Crystal & Symmetry & Case & Method & Remark & Result \\
\hline
MgPt$_{6}$Al & No. 123 & neutral Pt vacancy (VPt) (next to 4 Al and 8 Pt), 32-atom cell, from the pure elements & HSE & doubtful: it includes the strain energy of another functional's geometry & ΔE$_{f}$ 1.73 eV \\
Sn$_{3}$Si$_{3}$CGe$_{5}$ & No. 8 & substitutional Bi on the Ge site (BiGe) (site 1 of 5), 1 in 15 & LDA & - & average DOS within approximately ±0.4 eV of the Fermi level 0.145 states/eV per atom \\
CdAlSbSe & No. 160 & substitutional Bi on the Sb site (BiSb), 1 in 16 & DD-RSH-CAM & - & theoretical width of the largest electronic gap close to E$_{F}$ 1.320 eV; theoretical electronic gap between occupied and empty levels 1.320 eV \\
corundum-type V$_{2}$O$_{3}$ & - & (11-20) face, 7.2 Å film & r²SCAN+D3(BJ) & - & total magnetic moment per atom 0.80 Bohr magnetons per atom \\
Y$_{3}$Zr$_{3}$TaN$_{8}$ & No. 166 & neutral Zr vacancy (VZr), 30-atom cell & GGA-PBEsol & - & average DOS within approximately ±0.4 eV of the Fermi level 0.148 states/eV per atom \\
Rh2NiAl4 & R-3m & - & TM & - & theoretical band gap 0.00 eV \\
MgLaPdSi$_{2}$ & No. 119 & substitutional Sn on the Si site (SnSi), 1 in 10 & r²SCAN+SOC & doubtful: it includes the strain energy of another functional's geometry & energy of substitution 0.38 eV \\
VRu2Zn & Fm-3m & neutral Zn vacancy, 32-atom cell & r²SCAN+SOC & - & average DOS within approximately ±0.4 eV of the Fermi level 0.889 states/eV per atom \\
CuNb2Sb3 & P-4m2 & - & WC & - & average DOS within approximately ±0.4 eV of the Fermi level 0.597 states/eV per atom \\
AgCuHgGeS$_{4}$ & No. 82 & substitutional Pt on the Cu site (PtCu), 1 in 4 & LDA & doubtful: it includes the strain energy of another functional's geometry & energy of substitution 1.48 eV \\
Hf$_{2}$TaAu & No. 123 & (1 1 0) face, 11.8 Å film & PET-MAD-S 1.6 (machine-learned potential) & - & surface energy σ 1.97 J/m² \\
BaP$_{2}$O$_{4}$H$_{4}$ & No. 68 & neutral Cu in an interstitial position (Cu$_{\mathrm{i}}$), 44-atom cell & r²SCAN+D3(BJ) & - & net spin magnetisation per cell 1 Bohr magnetons; highest spin moment of any atom 0.063 Bohr magnetons \\
Li2AlPt3Pd6 & C2/m & - & HSE & - & ΔH$_{f}$ -0.50 eV per atom \\
TiNb$_{7}$ & No. 139 & - & PET-OMAD-S (machine-learned potential) & - & average volume per atom 17.4 A^3/atom \\
Mg3RhCu2 & P4/mmm & (110) surface, 8.9 Å film & PET-OMAD-S (machine-learned potential) & - & surface energy σ 1.22 J/m² \\
Y$_{4}$Sc$_{4}$CdIn$_{23}$ & No. 139 & - & GGA-PBEsol & - & average DOS within approximately ±0.4 eV of the Fermi level 0.425 states/eV per atom \\
HfTaMn2 & P4/mmm & (110) surface, 8.7 Å film & MACE-MPA-0 (machine-learned potential) & - & surface energy σ 2.24 J/m² \\
In$_{4}$Ga$_{2}$AlP$_{7}$ & No. 160 & neutral antisite Al on the Ga sublattice (AlGa) (site 1 of 2), 42-atom cell, from the pure elements & r²SCAN & - & ΔE$_{f}$ -0.49 eV \\
Co$_{2}$PtTe$_{6}$ & No. 162 & - & PET-OMat-S (machine-learned potential) & - & ΔH$_{f}$ -0.28 eV per atom \\
CuVO$_{3}$ & No. 8 & (0 1 0) face, 6.3 Å film & HSE & - & theoretical E$_{g}$^dir 0.906 eV \\
U$_{2}$RuC$_{2}$ & No. 139 & (0 0 1) face, 12.3 Å film & r²SCAN & doubtful & total magnetic moment per atom 0.40 Bohr magnetons per atom \\
Y2Ni2Cu3 & C2/m & (100) surface, 4.4 Å film & PBEsol+DMFT & - & theoretical band gap 0.00 eV \\
cubic double perovskite Sr$_{2}$AlNbO$_{6}$ & - & substitutional Mo on the Al site (MoAl), 1 in 4 & GGA-PBEsol & - & energy of substitution 4.27 eV \\
ZrRuRhGa & F-43m & Hf substituting for Zr, 1 in 8 & r²SCAN+D3(BJ) & - & average DOS within approximately ±0.4 eV of the Fermi level 0.140 states/eV per atom \\
Ca2Zn3In & Cm & (010) surface, 6.8 Å film & r²SCAN & - & work function Φ 3.68 eV \\
Pt$_{5}$CdSi & No. 123 & - & HSEsol & - & average DOS within approximately ±0.4 eV of the Fermi level 0.480 states/eV per atom \\
Ag$_{2}$CdSiSe$_{3}$Te & No. 8 & substitutional Hg on the Cd site (HgCd), 1 in 4 & PBE0+SOC & - & theoretical width of the largest electronic gap close to E$_{F}$ 1.715 eV; theoretical electronic gap between occupied and empty levels 1.715 eV \\
Ir$_{3}$Rh & - & slab cut parallel to the (111) plane, about 9 Å thick, with Fe for the outermost Rh & HISS & doubtful & work function Φ 5.43 eV \\
SrGa$_{2}$Al$_{6}$ & No. 123 & neutral antisite Al on the Ga sublattice (AlGa), 36-atom cell & r²SCAN & - & average DOS within approximately ±0.4 eV of the Fermi level 0.393 states/eV per atom \\
NaAcFeH$_{6}$ & No. 156 & neutral H self-interstitial (H$_{\mathrm{i}}$), 27-atom cell & PBE0-1/3 & - & theoretical width of the largest electronic gap close to E$_{F}$ 2.937 eV; theoretical electronic gap between occupied and empty levels 0.000 eV; net spin magnetisation per cell 1 Bohr magnetons; highest spin moment of any atom 0.495 Bohr magnetons \\
Zr$_{5}$N$_{2}$ & No. 2 & substitutional Hf on the Zr site (HfZr) (site 2 of 3), 1 in 20 & r²SCAN & - & unit-cell edge length a 5.520 Å; cell length b 6.240 Å; length of lattice vector c 7.754 Å; ⟨d⟩ from the doped site to its 2 NNs 2.226 Å; relative variation of the volume per atom -0.223 % \\
MgHgS2 & Pna21 & (010) surface, 12.2 Å film & PET-OMat-S (machine-learned potential) & - & surface energy σ 0.30 J/m² \\